| formula | space group | case | functional | remark | result | experimental value |
|---|---|---|---|---|---|---|
| trigonal InGa₃Se₄ | P3m1 | Bi_{Se} center (site 3 of 4), substituted fraction x = 1/16 | PET-OMat-S (machine-learned potential) | doubtful: it includes the strain energy of another functional's geometry | energy of substitution 1.95 eV | - |
| (0 0 1) fcc metallic silver surface | - | 10.1 Å thick | vdW-DF | - | calculated energy gap 0.00 eV | bulk Ag (Fm-3m): band gap 0 eV (a metal, no gap) |
| monoclinic TiGe₂O₆ | C2 | - | LAK | doubtful: it includes the strain energy of another functional's geometry | E_form -2.34 eV/atom | - |
| trigonal CuZnO₂ | P3m1 | F_{O} center (site 3 of 6), substituted fraction x = 1/18 | DFT-PBEsol | - | density of states N(E) averaged over approximately EF ± 0.4 eV 0.660 states/eV per atom | - |
| elemental ruthenium | - | thin (0001)-oriented layer, thickness t ≈ 11 Å | DFT-PBE | - | lattice parameter along the a axis 2.719 Å; mean NN distance 2.610 Å; thickness d from the bottommost to the topmost atom 8.446 Å | - |
| GaAl2F9 | Cmmm | Cl substituting for F (site 4 of 4), 1 in 18 | DFT-PBEsol | - | energy of substitution 3.76 eV | - |
| orthorhombic MgInAlO₄ | Imma | Va_{Mg}× center, 28-atom supercell, referenced to the pure elements | DFT-PBEsol | - | formation energy 8.54 eV | - |
| (0 0 1) orthorhombic W₂MoSi₆ surface | C222 | 13.2 Å thick | HSEsol | - | calculated energy gap 0.00 eV | - |